formula & space group & system & functional & remark & result \\
\hline
bare Ru(0001) surface & - & C atom (bonded to H and 2 C, and to Ru of the surface; C-C 1.44 Å, C-surface Ru 2.17 Å; one of 2 alike) of intact adsorbed PhSH, coverage 0.99 × 10¹⁴ cm⁻² & RPBE ΔSCF on r²SCAN+rVV10 geometries & not checked against measurements; at best metastable, as a reacted form is lower & core-level C 1s binding-energy shift (relative to C bonded to H and 2 C in gaseous PhSH, C-C 1.39 Å, the higher in binding energy of 2 such, after adding the adsorbate-free surface's work function) -1.10 eV \\
intermediate in the gas-phase exchange of ligands between WBr5 and AlCl3 to give WBr4Cl and AlBrCl2 & - & doublet (S = 1/2), with the breaking bond not yet broken and the forming bond already formed & ωB97M-V//ωB97X-D3(BJ) & not checked against measurements; strong spin-orbit coupling is left out & enthalpy minus the summed enthalpies of the isolated reactants, all at 298 K -100.7 kJ mol⁻¹ \\
AlN & - & Pt_Al center, net spin moment: 3 μB for charge 0, 2 μB for charge -1 & r²SCAN & such values missed their lab check & 0 K emission peak width (FWHM) for capture of a CBM electron by the 0 charge state 0.40 eV; free-to-bound emission linewidth at 0 K (hole capture in charge state -1) 0.42 eV \\
substitutional gallium (Ga_Hf) near the interface in an amorphous HfO2-on-InGaZn4O7 stack, both layers amorphous & - & site in the amorphous HfO2 film, 1.0 Å off interface 1, CN = 7 (O) & HISS & one site in one model; includes a wider rearrangement of the stack; involves a charge at which the stack's own anions bond to each other; not converged with the cell's size; the same calculation in HSE06 missed its lab check & (+1/-1) charge transition level above the VBM of amorphous InGaZn4O7 1.93 eV \\
orthorhombic (Pca2_1) Hf0.5Zr0.5O2(001) ferroelectric capacitor with W(110) electrodes at zero bias & - & 8 cation planes thick, ordered alloy, bcc W strained to fit the film, abrupt single-domain model, polarization counted from cubic fluorite, with 1 O removed for each outermost cation at its top interface, at the bottom electrode & r²SCAN+rVV10 & this method missed its lab check; includes any change in the interface's bonding & change in electron barrier height on polarisation reversal (pointing away from the electrode minus towards it) -0.71 eV; λ_eff -0.060 Å \\
amorphous oxide with a metal composition of In:Ga:Zn = 2:1:3 & - & O atom (neighbours Zn at 1.89 Å (which has 4 O), Ga at 2.10 Å (5 O), In at 2.19 Å (5 O), In at 2.37 Å (6 O), Zn at 2.50 Å (5 O)), defect-free, melt-quenched sample 5, broadened by 1 eV, energy scale aligned to the experimental peak of ZnO & r²SCAN with a full core hole & not checked against measurements; a learned potential made the glass & peak absorption cross section at the oxygen K edge (1st peak out of 2) 1.05 Mb; X-ray absorption cross-section σ at the 2nd of 2 O K-edge peaks 0.77 Mb \\
hydroxylated m-ZrO2(001) at a bridging OH coverage of 7.5 nm⁻² & - & C atom (in C4H10AlO; bonded to 3 H and C; one of 2 alike) of the adsorbed product of the step O-H* + AlMe2(OiPr) → O-AlMe(OiPr)* + CH4, coverage 0.93 × 10¹⁴ cm⁻² & r²SCAN ΔSCF on r²SCAN+rVV10 geometries & its lab check passed, but had no case like this; the product may have lower forms & C 1s BE (vs. E_vac of the adsorbate-free surface, one-point calibration to experiment) 289.40 eV \\
gaseous SnMe(OMe)3 & - & name: trimethoxo(methyl)tin & binary-encounter-Bethe (BEB) theory on Hartree-Fock orbitals with an ωB97M-V threshold & this method missed its lab check & σ_max (total electron-impact ionization) 19.4 Å² \\
4H-SiC & P6_3mc & Ag_Si center, 4H polytype, charge -2, spin 1/2, on the hexagonal site of Si, about C1 symmetry, nucleus: Si with 4 C at 1.83 to 1.90 Å, 4.94 Å from the atom with the most spin & r²SCAN on HSE06 geometries & - & atomic spin population (Voronoi partitioning) 0.015 electrons \\
aqueous cleavage of the Si-N bond of SiCl(OH)2-NHSiH3 (a cluster model of nitride with leftover Cl) by HO2⁻ (keeping its O-O bond) & - & explicit solvation by 3 further H2O, 1 mol dm⁻³ etchant, by an associative mechanism & ωB97M-V/C-PCM//B3LYP-D4 & this method missed its lab check & relative free energy ΔG of the adduct INT3 at 25 °C with the separated reactants as reference -1.2 kJ mol⁻¹; Gibbs free energy of the fourth transition state (Si-N bond cleavage) relative to the separated reactants at 25 °C 6.5 kJ mol⁻¹; ΔG(separated reactants → product complex) at 25 °C -38.1 kJ mol⁻¹ \\
monoclinic Ga2O3 & - & (Mg_Ga–V_Ga) defect complex, at Ga sites with 4 O neighbors (average 1.84 Å) and 6 O neighbors (average 2.00 Å), spin moment 2 μB in the -2 charge state and 1 μB in the -3 charge state, with the -3 charge state in a metastable structure & r²SCAN + one-dimensional multiphonon theory with HSE06 coupling & the pair isn't bound at some charges; its two charges lie on unlike sites; such values missed their lab check badly, and real capture can be far faster & direct non-radiative multiphonon capture cross-section for electrons at 300 K, defect initially in charge state -2 2.9e-19 cm² \\
HfZrO4 & Pc & (C_O–H_i) defect complex, 1Hf+2Zr-coordinated O site (mean 2.11 Å), net spin polarization 0 μB in the +1 charge state and 1 μB in the 0 charge state & HISS & a lower electronic state was found; one charge is never the lowest (negative U); one vibration describes it poorly; from an extrapolated curve; such values missed their lab check & Huang–Rhys factor for lattice relaxation after the charge-state change +1 → 0, evaluated in charge state 0 89 \\
gallium zinc oxide (amorphous, 1 Ga per 2 Zn) & - & Ga atom (bonded to 6 O; 3.99 Å from the defect) at an O vacancy holding one H (charge +1; as H on metal; the missing O was bonded to 2 Ga and 1 Zn; nearest metals Zn at 1.9 Å, Ga at 2.0 Å, Ga at 2.4 Å, Zn at 3.2 Å and Ga at 3.3 Å) & r²SCAN & such values missed their lab check; a learned potential made the glass & nuclear quadrupole coupling constant C_Q of ⁷¹Ga -19.5 MHz; quadrupolar asymmetry parameter η_Q 0.53 \\
vacant O site near the boundary between non-crystalline La2O3 and non-crystalline HfO2 & - & site in the amorphous La2O3 film, 4.9 Å off interface 1, CN = 4 (La) & HSE & one site in one model; the glass itself may hold the carrier; this method missed its lab check; includes rebonding & vertical transition level relative to the a-La2O3 valence band maximum, q = -2 → -1 3.96 eV; E_relax after vertical transition (-2 → -1) 0.61 eV; configuration coordinate displacement ΔQ for the -1/-2 transition 5.9 amu^½ Å \\
isolated Sn adatom on Os(0001) & - & - & r²SCAN+rVV10 & this method missed its lab check on barriers & lowest hopping diffusion barrier 0.141 eV \\
initially bare Si(111), with adatoms and rest atoms (2×2), after adsorbing 11.7 I per nm² & - & 1.53 nm² cell & r²SCAN+rVV10 & a rebuilt layer, which a real surface needn't reach & n_bb,broken per simulation cell 15 \\